{"formula": "GaSm4SbS9", "sg": "Aea2", "xc": "SCAN", "ΔEf [eV/atom]": -1.78}
{"formula": "cubic Laves phase LuAl2", "sg": "Fd-3m", "xc": "HSE06", "ΔEf [eV/atom]": -0.53}